Computed values

Al1 Ni2 Zn2 (Imma, no. 74) by r2SCAN meta-GGA => calculated bandgap energy 0.00 eV
MnIrP (Pnma) by r2SCAN meta-GGA => modulus of elasticity in shear 57.6 GPa, E-modulus 155 GPa, lateral contraction ratio ν 0.35, density ρ 11.2 g cm⁻³, bulk modulus 161 GPa, universal anisotropy index A^U 0.49